Computed values

trigonal WNbTi2Zr2N6 (P3m1, trigonal), 1/1 superlattice; RPBE (remark: doubtful: it includes the strain energy of another functional's geometry); enthalpy of formation: -1.28 eV atom⁻¹
monoclinic Li2Rb2SeS (P21/m, monoclinic), 2/2 superlattice; r²SCAN; CBM effective mass: 0.32 mₑ
ferroelectric lithium metatantalate; RPBE; CBM effective mass: 1.01 mₑ
tetragonal ordered Mg0.5Cd0.5Te (P-4m2, tetragonal); PET-MAD-S 1.6 (machine-learned potential); average volume per atom: 34.4 Å^3/atom